First-principles data

With PBEsol+SOC, we obtain for the tetragonal Co3Si(100) surface in I4/mmm, tetragonal (3.5 Å film) a surface energy σ of 2.7 J/m^2. Calculations on the tetragonal Hf4IrAs(101) surface in P4/mcc, tetragonal (6.3 Å film) with HSE06 (remark: doubtful: it includes the strain energy of another functional's geometry) yield a surface energy σ of 1.9 J/m^2.